Compound  Symmetry  Case  Method  Remark  Surface energy γ [J/m^2]
(110) tetragonal ordered Ta0.5Nb0.5W0.5Mo0.5 surface  P4mm  4.5 Å film  vdW-DF-C09  doubtful: it includes the strain energy of another functional's geometry  3.3